First-principles data

## SrHN(1 1 0) slab [I4mm, #107], 10.6-Å-thick slab
LDA results
conduction band minimum below the vacuum level: 1.65 eV

## GaAl₂N₃(0 1 0) slab [Cc, #9], 4.7-Å-thick slab
r2SCAN+rVV10+SOC results
conduction band minimum below the vacuum level: 3.58 eV

## ZrSi₂O₆(0 0 1) slab [C2/c, #15], 7.6-Å-thick slab
PBEsol results
conduction band minimum below the vacuum level: 2.89 eV

## HfSn₃S₄Se₄ [Cm, #8], two-dimensional structure, 2 monolayers
HSE06+D3 results
conduction band minimum below the vacuum level: 5.60 eV